According to r2SCAN, AlGe4Ni2Y4 (space group C2/m) has a nearest neighbours (Ni–Ge) of 2.38 Å, a nearest neighbours (Al–Ge) of 2.75 Å and a nearest neighbours (Y–Ge) of 2.88 Å. According to r2SCAN+U, AlF6LiNi (space group P4_2nm) has a nearest neighbours (Al–F) of 1.81 Å, a nearest neighbours (Li–F) of 1.99 Å and a nearest neighbours (Ni–F) of 1.99 Å. According to r2SCAN+rVV10, Cl7Ga2In (space group Pna2_1) has a nearest neighbours (Ga–Cl) of 2.15 Å and a nearest neighbours (In–Cl) of 3.10 Å. At the r2SCAN+U+rVV10 level, FeI6U (space group C2/m) shows a nearest neighbours (Fe–I) of 2.86 Å and a nearest neighbours (U–I) of 2.99 Å. According to r2SCAN+rVV10, FrLuSe2 (space group R-3m) has a nearest neighbours (Lu–Se) of 2.83 Å and a nearest neighbours (Fr–Se) of 3.61 Å. At the r2SCAN level, BaSrIn2Sn2 (space group P63/mmc) shows a nearest neighbours (In–Sn) of 2.95 Å, a nearest neighbours (Sr–In) of 3.29 Å and a nearest neighbours (Ba–Sn) of 3.59 Å. According to r2SCAN+rVV10, NaNp3Rb4Se8 (space group R-3m) has a nearest neighbours (Np–Se) of 2.86 Å, a nearest neighbours (Na–Se) of 3.01 Å and a nearest neighbours (Rb–Se) of 3.35 Å. At the r2SCAN+rVV10 level, Br6TaTe2 (space group P-1) shows a nearest neighbours (Ta–Br) of 2.43 Å and a nearest neighbours (Te–Te) of 2.70 Å.